* HfZrCS (P-3m1), substitutional Te impurity at the S site, 1 out of 8: r2SCAN mean density of states in a window of roughly ±0.4 eV centred on EF 0.213 states/eV per atom
* Ag2SnTiS4 (Pmn21), Li substituting for Sn, 1 in 4: r2SCAN+rVV10 ΔE_sub -1.33 eV
* anatase TiO2 (I41/amd), (101) surface, 7.0 Å film: HSE12s calculated smallest direct gap 5.307 eV; vs measured: bulk TiO2 (anatase, I41/amd): smallest direct gap 3.5 eV
* MnFePdNi (P3m1), substitutional Pt impurity at the Ni site, 11.1% Pt substitution: r2SCAN mean density of states in a window of roughly ±0.4 eV centred on EF 0.618 states/eV per atom, spin polarisation of the electronic states near the Fermi level -35.81 %, max. atomic spin moment ms 3.383 μB
* Nb8Ir (I4/mmm), (100) surface, 4.8 Å film: r2SCAN mean density of states in a window of roughly ±0.2 eV centred on EF 1.010 states/eV per atom
* InGa3N2As2 (P3m1), (11-20)-oriented surface, film thickness 3.6 Å: PBEsol calculated energy gap 1.82 eV
* CdZnSe2 (R3m), (11-20) surface, 8.3 Å film: MACE-MPA-0 (machine-learned potential) surface formation energy 0.24 J/m2
* BaCaAu2 (Fm-3m): PBEsol lowest optical-branch frequency at the BZ center (negative for an imaginary mode) 41.52 cm^-1